DFT results

ordered Mg0.5Zn0.5S (space group P-4m2, #115), Li incorporated on the Mg sublattice by r²SCAN with HSE06 band edges => zero-phonon line (ZPL) for electron capture at q = 0 2.92 eV, reorganization energy for electron capture by the q = 0 defect 0.58 eV, ⟨ħω⟩ (e⁻ capture, initial q = 0) 32 meV, S (Huang–Rhys, lower bound) for e⁻ capture at q = 0 18.2, classical barrier for nonradiative electron capture in the 0 charge state 2.37 eV, emission peak energy for radiative electron capture in charge state 0 2.34 eV
VRuAs (space group F-43m), Ru vacancy, in the growth that favours it most by r²SCAN with HSE06 band edges (remark: further charges may be stable) => ΔEf(q = +2) with the Fermi energy at the VBM 1.00 eV